Calculations on orthorhombic MgRuAl (Pmmm, No. 47) with RPA@PBEsol (remark: doubtful: it includes the strain energy of another functional's geometry) yield an E_form of -0.24 eV atom⁻¹.

Calculations on rhombohedral TaInO₂ (R-3m, No. 166) with r2SCAN meta-GGA yield an E_form of -1.81 eV atom⁻¹.

Calculations on orthorhombic TiV₂SiC₄ (Pmm2, No. 25) with r2SCAN+rVV10 yield an E_form of -0.09 eV atom⁻¹.

Calculations on monoclinic Hg₃NCl₃ (Pm, No. 6) with PET-OMat-S (machine-learned potential) yield an E_form of -0.20 eV atom⁻¹.

With r2SCAN meta-GGA, we obtain for orthorhombic SrPtH₄ (Immm, No. 71) an E_form of -0.62 eV atom⁻¹.

Calculations on AlSe (Fm-3m) with r2SCAN meta-GGA yield an E_form of -0.43 eV atom⁻¹.

With rVV10, we obtain for WMo2STe4Se (Cm) an E_form of -0.30 eV atom⁻¹.

Calculations on rhombohedral LaAlIn₂O₆ (R-3, No. 148) with r2SCAN meta-GGA yield an E_form of -2.57 eV atom⁻¹.